Simulation summary

When the removal of one surface atom as CCl4(g) on diamond(100)-(2×1), with one H on each dimer atom, after replacing 11.9 H per nm² by Cl (1.01 nm² cell) is calculated with r2SCAN+rVV10 (remark: not checked against measurements; an upper bound), the removal energy (at the easiest site found, with any ligands taken from the surface) is 3.16 eV. When the removal of one surface atom as H2O(g) on initially clean m-ZrO2(001) with 16.8 HF/nm² adsorbed (rearranged structure) (1.07 nm² surface cell) is calculated with r2SCAN+rVV10 (remark: not checked against measurements; a rebuilt layer, which a real surface needn't reach; an upper bound), the removal energy (at the easiest site found, with any ligands taken from the surface) is 1.10 eV. When the removal of one surface atom as TiCl4(g) on SrTiO3(001) (tetragonal, TiO2-terminated), starting from the bare surface, with 5.0 O per square nanometre exchanged for 2 Cl apiece (1.21 nm² surface cell) is calculated with rev-vdW-DF2//r2SCAN+rVV10 (remark: not checked against measurements; a rebuilt layer, which a real surface needn't reach; an upper bound), the removal energy (at the easiest site found, with any ligands taken from the surface) is 2.81 eV. We ran rev-vdW-DF2//r2SCAN+rVV10 on the removal of one surface atom as Rh(g) on rhodium (111) surface, bare before adsorption, with 8.0 × 10¹⁴ O atoms/cm² adsorbed (0.75 nm² surface cell) (remark: not checked against measurements; an upper bound; r2SCAN+rVV10's magnetism here may be an artefact) and found that its removal energy (at the easiest site found, with any ligands taken from the surface) is 7.25 eV.